DFT results

TmNi2P2 (space group I4/mmm) by r2SCAN meta-GGA -> unscreened Drude plasma energy 4.28 eV, smallest principal Drude plasma energy ħω_p 4.07 eV, lowest volume plasmon energy Ep 19.03 eV, solar absorptance of an opaque sample 48 %, visible light transmittance of a 10 nm film 34 %, hyperbolic bandwidth 0.00 eV
Ca3 Cu2 F2 O4 (space group I4/mmm) by r2SCAN meta-GGA -> first-neighbor distance r(Cu–O) 1.91 angstrom, first-neighbor distance r(Ca–F) 2.24 angstrom, first-neighbor distance r(Ca–O) 2.43 angstrom
zircon GdVO4 by r²SCAN shifted to the HSE06 gap -> direct optical absorption onset E_onset at 1 μm⁻¹ 4.77 eV, calculated E_onset − Eg 0.25 eV, direct optical absorption onset E_onset at 10 μm⁻¹ 5.20 eV, direct absorption coefficient at 589 nm 0.00 per μm, theoretical maximum power conversion efficiency of a 0.5 μm thick solar cell from direct absorption 0.0 %
Li1 Se4 Ti1 V1 (space group Cm) by r2SCAN meta-GGA -> net magnetic moment μ 0.29 μB per atom
C1 Dy5 Si3 (space group P63/mcm) by r2SCAN meta-GGA -> L* 73, a* value -6, colour coordinate b* 3, CIELAB chroma C* 7
Cu1 F5 Na1 (space group C2/c) by r2SCAN meta-GGA -> maximum spin moment within an atomic sphere 0.41 μ_B, avg. spin splitting (VBM − 1 eV to VBM) 0.012 eV, splitting between spin-up and spin-down bands averaged over the bottom 1 eV of empty states 0.029 eV, energy of the lowest competing magnetic order relative to the lowest altermagnetic order -0.1 meV per magnetic atom
Ag5 Zn7 (space group C2/m) by r2SCAN meta-GGA -> worst-axis resistivity scaling figure of merit ρ0 × λ 11.3 ×10⁻¹⁶ Ω m²
Ga3 Ir2 Sc3 (space group P-62m) by r2SCAN meta-GGA -> number of 4p electrons per gallium atom in filled states 2.2, gallium 4p band centre (filled states only, Fermi level at zero) -2.89 eV
Au2 Bi6 Ni1 Pd1 (space group P21/c) by r²SCAN+rVV10 -> first-neighbor distance r(Ni–Bi) 2.63 angstrom, first-neighbor distance r(Pd–Bi) 2.80 angstrom, first-neighbor distance r(Au–Bi) 2.83 angstrom
Cd1 Ni1 Zr1 (space group Cmcm) by r2SCAN meta-GGA -> unscreened Drude plasma energy 4.17 eV, smallest principal Drude plasma energy ħω_p 2.01 eV, lowest volume plasmon energy Ep 12.76 eV, plasmonic quality factor −ε1/ε2 at 633 nm 0.01, solar absorptance of an opaque sample 41 %, visible light transmittance of a 10 nm film 20 %
Cu3 Mn1 (space group Pmmn) by r2SCAN meta-GGA -> unscreened plasma frequency 6.62 eV, rms Fermi velocity ⟨v_F²⟩^(1/2) 7.62 ×10⁵ m/s, ρ0λ product 9.60 ×10⁻¹⁶ Ω m², smallest principal plasma frequency 6.21 eV, maximum plasma energy ħω_p 7.19 eV, resistivity–mean free path product along the best axis 8.46 ×10⁻¹⁶ Ω m²
Ga2 Ni2 Y1 (space group I4/mmm) by r2SCAN meta-GGA -> number of 4d electrons per yttrium atom in filled states 2.1, yttrium 4d band centre (filled states only, Fermi level at zero) -2.46 eV, number of 3d electrons per nickel atom in filled states 8.9, nickel 3d band centre (filled states only, Fermi level at zero) -1.98 eV, number of 4s electrons per gallium atom in filled states 1.1, gallium 4s band centre (filled states only, Fermi level at zero) -6.85 eV
Ba1 Sn1 Te2 (space group P4/mmm) by r²SCAN+rVV10 -> distance to the convex hull 97 meV/atom, cohesive energy (E_coh) 3.78 eV atom⁻¹, ρ 5.59 g/cc, formation energy with SOC -1.092 eV atom⁻¹
Cu2 Pd2 Zn3 (space group C2/m) by r2SCAN meta-GGA -> volume-normalised absorption cross-section of a small spherical particle in water over 400–700 nm 30 μm²/μm³, volume-normalised absorption cross-section of a small spherical particle in water over 700–1350 nm 2.9 μm²/μm³
La4 Pd1 Pt2 (space group C2/m) by r2SCAN meta-GGA -> L* 76, a* value -1, colour coordinate b* 10, CIELAB chroma C* 10
Al5 Cu7 Zr1 (space group Imm2) by r2SCAN meta-GGA -> V/N 13.6 Å³/atom
Al2 La1 Pd1 Zn1 (space group Imm2) by r2SCAN meta-GGA -> E_form -0.63 eV atom⁻¹
NiIr3 (space group P4/mmm) by r2SCAN meta-GGA -> worst-axis resistivity scaling figure of merit ρ0 × λ 5.91 ×10⁻¹⁶ Ω m², transport spin polarization -13 %
In2 Nb1 Rh3 (space group P4/mmm) by r2SCAN meta-GGA -> first-neighbor distance r(Nb–Rh) 2.77 angstrom, first-neighbor distance r(Rh–In) 2.77 angstrom
HfCu2Zn (space group P63/mmc) by r2SCAN meta-GGA -> 5d-projected local density of states at the Fermi level per eV per hafnium atom 1.09, 3d-projected local density of states at the Fermi level per eV per copper atom 0.12, 3d-projected local density of states at the Fermi level per eV per zinc atom 0.012
C17H17N3O (space group P21) by r²SCAN+rVV10 shifted to the HSE06 gap -> direct optical absorption onset E_onset at 1 μm⁻¹ 4.50 eV, calculated E_onset − Eg 0.01 eV, direct optical absorption onset E_onset at 10 μm⁻¹ 4.50 eV, direct absorption coefficient at 589 nm 0.00 per μm, theoretical maximum power conversion efficiency of a 0.5 μm thick solar cell from direct absorption 0.0 %
Ni1 O8 Ru1 Sr4 (space group Cmmm) by HSE06 hybrid DFT -> highest Ru on-site moment magnitude within atom-centered spheres 1.63 μ_B, highest Ni on-site moment magnitude within atom-centered spheres 1.03 μ_B, highest O on-site moment magnitude within atom-centered spheres 0.17 μ_B
ScNb(PO4)2(SO4) (space group Cc) by r2SCAN meta-GGA -> electron effective mass mn* (density of states) 6.0 mₑ, Nc at 300 K 3.7e+20 per cm³, splitting between the lowest and second-lowest conduction bands 0.07 eV, mh* 4.9 mₑ, hole density-of-states effective mass 5.3 mₑ, effective density of states at the valence band edge at 300 K 3.1e+20 per cm³
Cl6 Rb1 Ta1 (space group R-3m) by r²SCAN+rVV10 -> Ta NQCC (absolute value) 52.8 MHz, highest Ta NQR frequency 11.3 MHz, Vzz at the Cl nucleus 8.46 ×10²¹ V/m², EFG asymmetry parameter η at the Cl site 0.25, Cl NQCC (absolute value) 16.7 MHz, highest Cl NQR frequency 8.44 MHz